| Formula | Space group | Case | Functional | Result |
|---|---|---|---|---|
| monoclinic La$_{2}$NiScO$_{6}$(111) | P2$_{1}$/c | top layer 4 O, then O | r2SCAN+U | moment within spheres of topmost atoms (Ni) 0.96 μB |
| orthorhombic Ba$_{5}$Fe$_{4}$S$_{11}$(100) | Pmn2$_{1}$ | top layer S, then Ba and BaS | r2SCAN+rVV10 | moment within spheres of topmost atoms (Fe) 3.48 μB |
| tetragonal CuMn$_{2}$O$_{4}$(101) | I4$_{1}$/amd | top layer a half-occupied layer of Mn, then Cu | r2SCAN | moment within spheres of topmost atoms (Mn) 3.75 μB |
| monoclinic Gd$_{2}$GeO$_{5}$(10$\bar{1}$) | P2$_{1}$/c | top layer O, then O and O | r2SCAN | moment within spheres of topmost atoms (Gd) 6.84 μB |